Task: estimate the rev-vdW-DF2 result for AsH3(ads) on clean W(110) (molecular adsorption, coverage 0.88 nm⁻²) (remark: at best metastable, as a reacted form is lower in r2SCAN+rVV10).
Answer: length of the shortest adsorbate-to-surface As-W bond 2.61 angstrom